Q: What does r2SCAN give for nickel(II) hexacyanoplatinate(IV) (Fm-3m, No. 225)?
A: The shear modulus is 18 GPa and the Young's modulus is 50 GPa.

Task: estimate the r2SCAN+rVV10 result for zinc antimonite (P21/c, No. 14).
Answer: shear modulus 17 GPa and Young's modulus 45 GPa

Q: What does r2SCAN give for CaInSn2 (P4/mmm)?
A: The shear modulus is 15 GPa and the Young's modulus is 41 GPa.

Task: estimate the r2SCAN result for RbTe2O6 (P63mc, No. 186).
Answer: shear modulus 48 GPa and Young's modulus 119 GPa